We ran rev-vdW-DF2 on hydrogen abstraction from H<sub>2</sub>O* by acac*, yielding OH* and Hacac*, on Rh(100) (Hacac: acetylacetone (enol), acac: acetylacetonate) and found that its O-H bond length in the transition state (breaking bond) is 1.21 Å, its forming O-H bond distance at the TS is 1.25 Å, its magnitude of the imaginary vibrational wavenumber at the saddle point, slab kept rigid is 859 cm⁻¹, its net Bader charge of the adsorbate at the transition state is -0.94 e and its zero-point energy correction to the forward activation energy is -0.10 eV.
We ran rev-vdW-DF2 on the reaction CH3CH(CH3)OH* → CH3CH(CH3)O* + H* on Ru(0001) precovered with 2.9 tmm per nm² (1.02 nm² cell, tmm: trimethylenemethane) and found that its O-H bond length in the transition state (breaking bond) is 1.42 Å, its magnitude of the imaginary vibrational wavenumber at the saddle point, slab kept rigid is 1100 cm⁻¹, its net Bader charge of the adsorbate at the transition state is -0.39 e and its zero-point energy correction to the forward activation energy is -0.23 eV.
When the reaction CH2OH* → HCHO* + H* on Al/Cu-terminated η2-CuAl(001) (axes b < c < a) is calculated with rev-vdW-DF2, the O-H bond length in the transition state (breaking bond) is 1.45 Å, the magnitude of the imaginary vibrational wavenumber at the saddle point, slab kept rigid is 1147 cm⁻¹, the net Bader charge of the adsorbate at the transition state is -1.56 e and the zero-point energy correction to the forward activation energy is -0.21 eV.